DFT results

Formula, Space group, Case, Functional, Result
CaMn2P2, #164, uniaxially strained by -1.5% along [0001], SevenNet-l3i5 (machine-learned potential), E(ε) − E(0) 1.223 meV per atom; longitudinal stress in uniaxial tension (+) or compression (−) -1.578 GPa
Ag2GaBO4, I-4, +1.5% biaxial strain in the (001) plane, DFT-LDA, E(ε) − E(0) 1.774 meV per atom; average in-plane stress (σ_xx + σ_yy)/2 (tensile > 0) 1.821 GPa
VPd7, #139, uniaxially strained by +2% along [110], PET-OMAD-S (machine-learned potential), E(ε) − E(0) 3.300 meV per atom; longitudinal stress in uniaxial tension (+) or compression (−) 3.522 GPa
Sr2RuH6, #225, +1% biaxial strain parallel to (001), PET-MAD-S 1.6+D3(BJ) (machine-learned potential), E(ε) − E(0) 0.947 meV per atom; average in-plane stress (σ_xx + σ_yy)/2 (tensile > 0) 1.263 GPa
FrBiBr6, #148, +0.75% biaxial strain parallel to (11-20), r2SCAN+rVV10, E(ε) − E(0) 0.345 meV per atom; average in-plane stress (σ_xx + σ_yy)/2 (tensile > 0) 0.204 GPa
wurtzite aluminium arsenide, #186, uniaxially strained by -2.4% along [0001], DFT (PBEsol), E(ε) − E(0) 5.537 meV per atom; longitudinal stress in uniaxial tension (+) or compression (−) -3.192 GPa
PtPdSe4, #14, +1.5% biaxial strain parallel to (001), r2SCAN+rVV10, E(ε) − E(0) 5.107 meV per atom; average in-plane stress (σ_xx + σ_yy)/2 (tensile > 0) 2.424 GPa
GeZr2S3Se3, #156, -1.5% biaxial strain parallel to (10-10), rVV10, E(ε) − E(0) 2.602 meV per atom; average in-plane stress (σ_xx + σ_yy)/2 (tensile > 0) -1.265 GPa